DFT results

RPBE//rev-vdW-DF2 run on reaction Ru(PhEt)(chd)* + O* → Ru(chd)* + cyclo[C(CH2CH3)CH(O)CHCHCHCH]* on Ru(10-15) precovered with 5.9 O per nm², 1.69 nm² cell, PhEt: ethylbenzene, chd: 1,3-cyclohexadiene (remark: the layer rearranges into a higher form than its reference, and a lower one may exist; the search may have missed a lower arrangement of the layer; the clean surface's value is doubtful; the barrier may be too low, as DFT didn't follow the whole path; the clean surface was searched harder than the layer; only an estimate, as no saddle converged; the clean surface's cell may differ in width) finished: energy of the transition state less that on the clean surface, both relative to the gas = 2.31 eV